{"formula": "tBuCOOH adsorbed on α-cristobalite SiO2(101) with 2.4 OSiMe3 and 2.4 OH per nm²", "case": "non-dissociative adsorption, θ = 0.61 nm⁻²", "xc": "r2SCAN+rVV10", "remark": "one of several forms of this termination; at best metastable, as a reacted form is lower in r2SCAN+rVV10", "Bader charge on the adsorbate (net, positive for electron loss) [e]": -0.01, "vacuum energy level shift on adsorption [eV]": -0.14}
{"formula": "low-density non-crystalline InGaZnO₄ (mass density 4.75 g/cm³)", "case": "H atom (no metal; nearest O at 2.91 and 3.33 Å; H at 0.747 Å) at an O vacancy holding two H (charge +1; as H2; the missing O was bonded to 1 Ga and 2 Zn; nearest metals Ga at 1.8 Å, Zn at 2.6 Å, Zn at 2.8 Å, In at 3.1 Å and Ga at 3.7 Å)", "xc": "r²SCAN", "remark": "not checked against measurements; a learned potential made the glass; the structure isn't a minimum in HSE06; this form is never the stable one in HSE06", "isotropic hyperfine constant A_iso of ¹H [MHz]": 3, "principal hyperfine parameter Aii of ¹H (smallest in magnitude) [MHz]": 1.4, "¹H HFCC (intermediate-magnitude principal component) [MHz]": 2.0, "¹H hyperfine coupling tensor principal component (largest in magnitude) [MHz]": 5.5}